First-principles data

Calculations on In at the Sb position in NPtSbSr2 [P4/mmm, #123] (1 in 6) with r2SCAN-L yield a density of states within about 0.4 eV of the Fermi energy of 0.327 states/eV per atom.
Calculations on a neutral vacancy on the Zn sublattice in Pd2ZnZr3 [P4mm, #99] (24-atom cell) with r2SCAN meta-GGA yield a density of states within about 0.4 eV of the Fermi energy of 0.802 states/eV per atom.
Calculations on neutral Zn on the Se site (site 3 of 3) in Se5Y6Zn [C2/m, #12] (36-atom cell) with HSE06 hybrid DFT yield a density of states within about 0.4 eV of the Fermi energy of 0.306 states/eV per atom.
Calculations on Mg at the Zn position in Cu6O8Zn [Fm-3m, #225] (1 in 4) with r2SCAN meta-GGA yield a density of states within about 0.4 eV of the Fermi energy of 0.449 states/eV per atom.
Calculations on Ge6SiSn [Cm, #8] with BEEF-vdW yield a density of states within about 0.4 eV of the Fermi energy of 0.059 states/eV per atom.
Calculations on B at the O position in perovskite strontium ferrate(IV) (1 in 24) with r2SCAN+rVV10 yield a density of states within about 0.4 eV of the Fermi energy of 0.149 states/eV per atom, a spin polarisation of the electronic states near the Fermi level of -3.91 %, a net μ_spin per cell of 36.72 μ_B and a maximum local spin moment of 3.855 μ_B.
Calculations on Sb4SeTe5 [Imm2] with DFT-LDA (remark: doubtful: the cells may differ in a second way, such as a distortion that only some of them made, so their differences needn't come from the stated change) yield a density of states within about 0.4 eV of the Fermi energy of 0.592 states/eV per atom.
With DFT (PBEsol), we obtain for Al15GeTi8 [C2, #5] a density of states within about 0.4 eV of the Fermi energy of 0.476 states/eV per atom.